With HISS, we obtain for oxygen interstitial close to the amorphous SiO$_{2}$/amorphous InGaZnO$_{4}$ interface (3.2 Å into the amorphous InGaZnO4 from interface 2, bonded to 2 In + 1 O at charge +1, bonded to 3 In + 1 Zn at charge -2) (remark: one site in one model; the glass itself may hold the carrier; includes a wider rearrangement of the stack; the same calculation in HSE06 missed its lab check) an ε(0/-2) − E$_{VBM}$, a-InGaZnO$_{4}$ of 2.88 eV.
With TASK, we obtain for O-vacancy defect near the interface of an amorphous HfO$_{2}$ film on amorphous InGaZnO$_{4}$ (5.1 Å into the amorphous InGaZnO4 from interface 1, at a site bonded to 2 Ga + 1 In + 1 Zn) (remark: one site in one model; one charge is only metastable; the glass itself may hold the carrier; the defect moves or rebonds away from this site; not converged with the cell's size; a lower structure may be missing; the same calculation in HSE06 missed its lab check) an ε(+2/0) − E$_{VBM}$, a-InGaZnO$_{4}$ of 2.58 eV.
With r2SCAN, we obtain for oxygen interstitial close to the amorphous Al$_{2}$O$_{3}$/amorphous InGaZnO$_{4}$ interface (2.3 Å into the amorphous InGaZnO4 from interface 1, bonded to 2 O at charge +2, bonded to 2 Ga + 1 Zn at charge -2) (remark: one site in one model; a metastable level in HSE06; the glass itself may hold the carrier; the defect moves or rebonds away from this site; not converged with the cell's size; the same calculation in HSE06 missed its lab check) an ε(0/-1) − E$_{VBM}$, a-InGaZnO$_{4}$ of 0.79 eV.